{"formula": "Co", "sg": "P63/mmc, #194", "case": "interstitial F diffusion, ferromagnetic host, exposed to HF and H2 at 1 bar each, treated as a dilute solid solution with no compound precipitation", "xc": "RPBE + harmonic transition-state theory", "remark": "not checked against measurements", "log10 P (permeability in atoms/m/s, T = 100 °C)": -45.9, "log10 P (permeability in atoms/m/s, T = 400 °C)": -17.5, "log10 P (permeability in atoms/m/s, T = 800 °C)": -4.2}
{"formula": "ZrSi2", "sg": "Cmcm, #63", "case": "interstitial Ar diffusion, kick-out ground state (Ar replacing Si), along [100], the fastest direction, Ar partial pressure 1 bar, assuming infinite dilution and no compound", "xc": "r²SCAN + harmonic transition-state theory", "remark": "not checked against measurements; the small cell strains the saddle, raising its energy; one saddle of the network is mostly a move of host atoms, with an assumed prefactor; reaching this path from the most stable site may cost more", "log10 P (permeability in atoms/m/s, T = 100 °C)": -106.4, "log10 P (permeability in atoms/m/s, T = 400 °C)": -52.3, "log10 P (permeability in atoms/m/s, T = 800 °C)": -27.2}